Calculated properties

Compound; Space group; System; Functional; Remark; Surface energy [J/m2]; measured
orthorhombic La3Ga3Ge; Imm2; (010) surface plane, 4.4 Å film; PBEsol; -; 1.20; -
monoclinic IrSi; P21/c; (100) surface plane, 8.4 Å film; MACE-MPA-0 (machine-learned potential); -; 1.70; -
rhombohedral Ba2AuO2I; R-3m; (11-20) surface plane, 6.5 Å film; sX-LDA; doubtful: it includes the strain energy of another functional's geometry; 0.51; -
rhombohedral IrO3; R-3c; (11-20) surface plane, 12.0 Å film; PBEsol; -; 0.94; -
tetragonal Cs2SnBr4I2; I4/mmm; (100) surface plane, 11.9 Å film; vdW-DF3-opt1; doubtful: it includes the strain energy of another functional's geometry; 0.17; -
Pd2Al; Pnma; (100) surface, 5.4 Å film; WC; doubtful: it includes the strain energy of another functional's geometry; 1.97; -
Li2BaCaP2; P-3m1; (11-20) surface, 6.6 Å film; HSE06; -; 0.78; -
rhombohedral BaRh2Zn; R-3m; (11-20) surface plane, 4.4 Å film; r2SCAN; -; 1.14; -
monoclinic Sc3Hf2ZrN6; C2/m; (010) surface plane, 9.5 Å film; optB88-vdW; doubtful: it includes the strain energy of another functional's geometry; 3.31; -
orthorhombic Pt5Al; Cmmm; (010) surface plane, 5.8 Å film; LDA; doubtful: it includes the strain energy of another functional's geometry; 2.16; -
orthorhombic Co3PdNi; Cmcm; (001) surface plane, 4.0 Å film; SevenNet-0 (machine-learned potential); -; 1.63; -
1T-Li2NiO2; -; (0001) surface plane, 9.9 Å film; PBEsol+U; -; 0.56; -
Rb2K2CdP2; R-3m; (11-20) surface, 5.8 Å film; r2SCAN; -; 0.23; -
tetragonal LaRhGe; I41md; (110) surface plane, 7.6 Å film; PBEsol; -; 1.20; -
Pt3Al2; P63/mmc; (10-10) surface, 9.3 Å film; PBEsol; -; 1.86; -
monoclinic CaO2; C2/c; (010) surface plane, 5.3 Å film; PBEsol; -; 1.37; -
tetragonal Ti3NbRu4; P4/mmm; (110) surface plane, 6.5 Å film; r2SCAN+rVV10; -; 2.94; -
Hf5TaRu6; Immm; (001) surface, 13.6 Å film; HSE06; doubtful: it includes the strain energy of another functional's geometry; 2.32; -
hexagonal RuB; P63/mmc; (10-10) surface plane, 4.9 Å film; SevenNet-l3i5 (machine-learned potential); -; 2.07; -
rhombohedral Ta5Nb2Ni6; R-3m; (10-11) surface plane, 8.3 Å film; HSE06; doubtful: it includes the strain energy of another functional's geometry; 2.85; -
tetragonal NdSbTe; P4/nmm; (001) surface plane, 9.2 Å film; r2SCAN; doubtful; 0.36; -
monoclinic ZrO2; C2/m; (010) surface plane, 10.4 Å film; PBEsol; -; 1.49; ZrO2 (amorphous): mean surface energy 0.7 J/m² (surface enthalpy, derived from calorimetric data)
tetragonal ScGe; I41/amd; (001) surface plane, 10.0 Å film; PET-OMAD-S (machine-learned potential); -; 1.05; -
cubic ZnO2; -; (001) surface plane, 7.3 Å film; HSE06; -; 0.65; -
CaAuZn3; Cmcm; (110) surface, 20.5 Å film; vdW-DF3-opt2; doubtful: it includes the strain energy of another functional's geometry; 0.89; -
tetragonal RbMgBi; P4/nmm; (100) surface plane, 4.9 Å film; HSE06; -; 0.32; -
trigonal Cs3RbNa2As2; P3m1; (11-20) surface plane, 13.5 Å film; WC; doubtful: it includes the strain energy of another functional's geometry; 0.36; -
tetragonal LiGaO2; I-42d; (110) surface plane, 9.5 Å film; r2SCAN; -; 1.44; -
monoclinic Sc3Ag2Ga4; C2/m; (010) surface plane, 8.8 Å film; HISS; doubtful: it includes the strain energy of another functional's geometry; 1.30; -
tetragonal AuSn; P4/mmm; (110) surface plane, 4.9 Å film; PET-OMat-S (machine-learned potential); -; 0.41; -
hexagonal ZrNiGa; P-62m; (10-10) surface plane, 5.9 Å film; HSE06; doubtful: it includes the strain energy of another functional's geometry; 2.31; -
orthorhombic Ti2Ru; Cmcm; (010) surface plane, 19.8 Å film; PET-OMAD-S (machine-learned potential); -; 2.34; -